the gas-phase dissociation SiCl2(PMe3) → SiCl(PMe3) + Cl was studied in r2SCAN-D4//ωB97X-D3(BJ) (remark: not checked against measurements), where its bond dissociation energy at 0 K equals 4.13 eV.
Within r2SCAN, B on Ge's site next to a vacancy of Si in zinc-blende SiGe (F-43m) (an ordered alloy, net spin 1 μB at charge 0 and 2 μB at charge -1) (remark: the spin is unsure; such energies were too low in their lab check) is found to have a vertical emission energy if radiative (electron capture at charge 0) of 0.43 eV, a vertical photoionization energy (electron release from charge -1) of 0.57 eV, a vertical emission energy if radiative (hole capture at charge -1) of 0.21 eV and a vertical photoionization energy (hole release from charge 0) of 0.34 eV.
The band of the scissor of NH2 bonded to Si (one mode per cell) at the reacting site after the step N-H* + SiMe3Cl → N-SiMe3* + HCl on β-Si3N4(0001) with 6.0 NH2/nm² and 6.0 NH/nm² (slab model with a cell area of 1.5 nm²) was studied in rev-vdW-DF2 (remark: not checked against measurements; the product may have lower forms), where its infrared intensity (per cell, field normal to the surface) equals 16 km/mol.
Within harmonic transition-state theory on optB88-vdW//rev-vdW-DF2, the reaction cyclo[C(C)CCCCHCH]* → CC(C)CHCHCC* on Ru(10-15) (remark: the same calculation in rev-vdW-DF2 missed its lab check on barriers) is found to have a log10 of the forward rate constant in s⁻¹ (200 °C) of 5.3, a log10 of the forward rate constant in s⁻¹ (300 °C) of 6.7, a log10 of the forward rate constant in s⁻¹ (400 °C) of 7.7 and a log10 of the backward rate constant in s⁻¹ (300 °C) of -1.1.